Calculated properties

| compound | space group | case | theory | remark | result |
|---|---|---|---|---|---|
| MoSi2 | I4/mmm | dissolved Zn, rich limits set by the pure elements or spontaneous vacancies, ignoring other compounds | DFT (r2SCAN) | this method missed its lab check; may not be converged with the cell's size; this route is in doubt | equilibrium activation energy of diffusion by Si vacancies, from its most stable site (Mo-rich) 2.69 eV; equilibrium activation energy of diffusion by Si vacancies, from its most stable site (Si-rich) 3.40 eV |
| nickel silicide (NiSi) | Pnma | solute Pd atoms, rich limits set by the pure elements or spontaneous vacancies, ignoring other compounds | DFT (r2SCAN) | this method missed its lab check; may not be converged with the cell's size; this route is in doubt | equilibrium activation energy of diffusion by Si vacancies, from its most stable site (Ni-rich) 1.99 eV; equilibrium activation energy of diffusion by Si vacancies, from its most stable site (Si-rich) 4.82 eV |
| TaSi2 | P6222 | dissolved Mg, rich limits set by the pure elements or spontaneous vacancies, ignoring other compounds | optB86b-vdW on r2SCAN geometries | the same calculation in r2SCAN missed its lab check | equilibrium activation energy of diffusion by Si vacancies, from its most stable site (Ta-rich) 2.10 eV; equilibrium activation energy of diffusion by Si vacancies, from its most stable site (Si-rich) 2.84 eV |
| cobalt silicide (CoSi2) | Fm-3m | solute Na atoms, rich limits set by the pure elements or spontaneous vacancies, ignoring other compounds | DFT (r2SCAN) | this method missed its lab check; this route is in doubt | equilibrium activation energy of diffusion by Si vacancies, from its most stable site (Co-rich) 2.46 eV; equilibrium activation energy of diffusion by Si vacancies, from its most stable site (Si-rich) 3.55 eV |
| titanium silicide (TiSi2) | Fddd | solute Ag atoms, rich limits set by the pure elements or spontaneous vacancies, ignoring other compounds | PBEsol on r2SCAN geometries | the same calculation in r2SCAN missed its lab check | equilibrium activation energy of diffusion by Si vacancies, from its most stable site (Ti-rich) 2.41 eV; equilibrium activation energy of diffusion by Si vacancies, from its most stable site (Si-rich) 4.45 eV |